Computed values

orthorhombic YRu₂BC (Cmcm, No. 63) by DFT-r2SCAN → volume per atom 13.3 Å^3/atom
tetragonal TiNbZn (P4/nmm, No. 129) by DFT-r2SCAN → number of electrons in occupied 3d states per Ti atom 3.0, normalized first moment of the occupied Ti 3d projected density of states about EF -1.47 eV, number of electrons in occupied 4d states per Nb atom 4.4, normalized first moment of the occupied Nb 4d projected density of states about EF -1.69 eV, number of electrons in occupied 3d states per Zn atom 9.9, normalized first moment of the occupied Zn 3d projected density of states about EF -7.74 eV
Ca6PtAg (Amm2) by DFT-r2SCAN → maximum ρλ over the transport axes 25.8 ×10⁻¹⁶ Ω m²
orthorhombic LaMgPd₂ (Pmmn, No. 59) by DFT-r2SCAN → imaginary part of the interband dielectric function at 3 eV 11, imaginary part of the interband dielectric function at 5 eV 5.8